DFT results

[BEEF-vdW on rev-vdW-DF2 geometries] bare Pt(111) substrate, ordered monolayer of the thiol C11H25NS (R-SH → RS* + ½ H2, R = 11-aminoundecyl), coverage 4.28 molecules nm⁻², 2 per surface cell (remark: not checked against measurements): reaction energy per molecule (from the uncoated surface and the gas, negative if favourable) = -1.80 eV, work function of the uncoated surface = 5.92 eV
[detailed balance with unit sticking on r2SCAN+rVV10//rev-vdW-DF2] BH2OC(CF3)(CHC(CF3)(O)) adsorbate on Ir(100) (remark: the same calculation in rev-vdW-DF2 missed its lab check on binding energies; a lower, chelated state may have been missed; some starts fell apart, so it may be short-lived): log10 of the desorption rate constant in s⁻¹ (200 °C) = -8.4, log10 of the desorption rate constant in s⁻¹ (300 °C) = -3.6, log10 of the desorption rate constant in s⁻¹ (400 °C) = -0.3
[rev-vdW-DF2] α-cristobalite SiO2(101) with 4.9 single silanols per nm², band of the O-H stretch of weakly hydrogen-bonded OH bonded to Si (the lower in wavenumber of 2 such; one mode per cell) at the reacting site before the step O-SiMe3* + HfCl4 → O-HfCl3* + SiMe3Cl (earlier: SiMe3(NMe2) binds at O-H and loses NMe2 as HNMe2), 1.6 nm² cell: mean length of the stretching bonds = 0.981 Å
[HSE] O vacancy near the o-HfO2(100)/a-Al2O3 interface, 5.9 Å into orthorhombic HfO2 from interface 1, site bonded to 3 Hf (remark: one site in one model; the defect moves or rebonds away from this site; this method missed its lab check): transition level above valence band of orthorhombic HfO2 (+2/0) = 4.70 eV, transition level below conduction band of orthorhombic HfO2 (+2/0) = 1.33 eV, transition level above valence band of amorphous Al2O3 (+2/0) = 4.43 eV, transition level below conduction band of amorphous Al2O3 (+2/0) = 1.01 eV
[r²SCAN] HCl-treated Si(110) (starting termination of one H per top Si, uptake of 4.8 HCl per nm²), recoil ejection of Cl from the surface, chlorine at the very top of the slab, attached through 1 Cl–Si bond, recoiling perpendicularly outward, 0 K, 1.25 nm² cell (remark: Bader's method divides the host's own bonds unreliably): mean Bader charge of the Si bonded to it (before the kick) = 1.98 e
[PW6B95-D3(BJ)//ωB97X-D3(BJ)] gas-phase protolysis InCp + CH3C(O)OH → In(CH3C(O)O) + CpH (remark: the same calculation in ωB97M-V missed its lab check on activation energies): activation enthalpy at 298 K (from separated reactants, singlet path) = 52.0 kJ/mol
[HISS] hydrogen interstitial (H_i) in a-In-Ga-Zn-O with In:Ga:Zn = 2:2:1, sample average, E_F set to the CBM, μ = ½E(H2) (remark: a learned potential made the glass; the activation energy is too high, to judge by measurements): lowest formation energy plus long-range migration barrier (charge +1) = 0.60 eV
[HSE06 on r2SCAN geometries] amorphous In-Ga oxide (In:Ga = 2:1), In atom (bonded to 6 O at 2.07 to 2.31 Å), defect-free, quenched sample 4 (remark: such values missed their lab check, which had only other elements; a learned potential made the glass): quadrupole coupling C_Q of ¹¹⁵In = 165 MHz
[PBEsol on r2SCAN geometries] interstitial Ag atom in amorphous hydrogenated silicon nitride, a-SiN:H, containing 20 at.% H, E_F at midgap (remark: not checked against measurements; the glass is a bond-switching model; the guest binds to a flaw of the glass in some cells): most stable charge state = 1 e
[RPBE] Mg adatom on Rh(110) (remark: the same calculation in r2SCAN+rVV10 missed its lab check on barriers): hopping diffusion barrier in the easiest direction = 0.229 eV, hopping diffusion barrier in the second easiest direction = 1.064 eV, barrier for exchange with a surface atom = 0.702 eV
[LAK with a full core hole on r2SCAN geometries] amorphous In-Ga-Zn-O (In:Ga:Zn = 3:1:1), O atom (neighbours Ga at 1.90 Å (which has 5 O), In at 2.01 Å (4 O), In at 2.03 Å (5 O); 2.67 Å from the defect) at an O vacancy (charge 0; the missing O was bonded to 4 In; nearest metals In at 1.9 Å, In at 2.3 Å, In at 2.6 Å, In at 2.6 Å and In at 2.8 Å) (remark: such values missed their lab check; a learned potential made the glass; it may ionize in a larger cell): shift of the onset of the O K-edge absorption (relative to the same atom without the defect) = -0.36 eV, shift of the centroid of the O K-edge absorption (relative to the same atom without the defect) = -0.01 eV
[ωB97M-V/C-PCM//B3LYP-D4] aqueous Si-O scission with HF2⁻ as the etching species (SiF3-OSi(OH)3 cluster for SiO2), 1 additional explicit water molecule(s), etchant 1 mol/L, associative pathway (remark: this method missed its lab check; with so few waters the barrier may be far off): Gibbs energy barrier at 25 °C (largest rise from the reactants or any minimum reached first) = 45.4 kJ/mol, log10 of the Eyring rate per bond in s⁻¹ (25 °C, 1 mol/L of etchant) = 4.8